First-principles data

Formula	Case	Functional	Remark	Result
one Ar atom on free-standing pristine hexagonal bilayer SiO2	at the transition state for passing through	r2SCAN+rVV10	-	widening of the opening (mean in-plane move of the nearest O atoms away from the guest) 0.09 Å; widening of the opening (mean in-plane move of the nearest Si atoms away from the guest) 0.03 Å
Si–Si bond cleavage in the silicon cluster model SiH(OH)$_{2}$-SiH$_{3}$ by HF$_{2}$⁻ in the presence of NH$_{4}$⁺ in aqueous solution	microsolvated by 3 additional H2O, c(preassociated etchant) = 1 mol/L, associative path	PBE0-D3(BJ)/SMD//B3LYP-D4	this method missed its lab check; the change with temperature is unreliable	log10 of the Eyring rate per bond in s⁻¹ (80 °C, 1 mol/L of preassociated etchant) 2.5
reactant complex of the gas-phase abstraction Ru(CH3)Cp(CO)2 + O → Ru(CH2)Cp(CO)2 + OH	triplet multiplicity	ωB97X-D3(BJ)	-	entropy at 298 K and 1 bar relative to the separated reactants -102.4 J/(mol K); Ru-O distance (additional bond between the two reactants) 2.48 Å; Ru-O Mayer bond order (additional bond between the two reactants) 0.39; total Hirshfeld charge on the first reactant's atoms 0.20 e; net spin population on the first reactant's atoms 0.51
amorphous In-Zn oxide (In:Zn = 1:5)	Zn atom (bonded to 4 O; 2.39 Å from the defect) at interstitial H (charge +1; as a hydroxyl; nearest metals Zn at 2.4 Å, Zn at 2.4 Å, Zn at 2.5 Å, Zn at 2.8 Å and Zn at 2.8 Å)	LAK on r2SCAN geometries	such values missed their lab check; a learned potential made the glass	quadrupole coupling C_Q of ⁶⁷Zn 26.9 MHz
amorphous indium gallium oxide with an atomic In:Ga ratio of 2:1	O atom (bonded to 3 In and 1 Ga at 2.09 to 2.27 Å), quenched, defect-free, sample ID 5	r2SCAN with semicore states	such values missed their lab check; a learned potential made the glass	quadrupole coupling C_Q of ¹⁷O 2.53 MHz
Bi interstitial in a-ZrB$_{2}$	starting positions at the largest voids, after relaxation, mean over sites	PBEsol on r2SCAN geometries	the same calculation in r2SCAN missed its lab check; a learned potential made the glass; some hops end in hardly any well; single hops understate the barrier to diffusion	barrier of the easiest single hop 3.43 eV; solution energy at the easiest hop's saddle (against bulk Bi) 6.23 eV
free-standing 6-cation-layer (100) slab of body-centred tetragonal P42/mnm ZnO	Miller indices referred to a 5.5 × 5.5 × 3.3 Å cell, 2×1 surface cell, 2 H$_{2}$O adsorbed per 36 Å² cell on each surface	r2SCAN+rVV10	not checked against measurements	mean bond length in cation layer 1 (counted from the surface, mean of both faces) 1.982 Å; mean bond length in cation layer 2 (counted from the surface, mean of both faces) 1.969 Å; mean bond length in cation layer 3 (counted from the surface, mean of both faces) 1.968 Å
amorphous indium zinc oxide with an atomic In:Zn ratio of 2:1	O atom (bonded to 3 In and 1 Zn; 2.87 Å from the defect) (the higher in coupling of 2 such) at interstitial H (charge -1; as H on metal; nearest metals In at 1.8 Å, In at 2.0 Å, Zn at 2.9 Å, Zn at 3.1 Å and In at 3.4 Å)	HSE06 on r2SCAN geometries	such values missed their lab check; a learned potential made the glass; usually not the lowest form at this charge	quadrupole coupling C_Q of ¹⁷O 2.60 MHz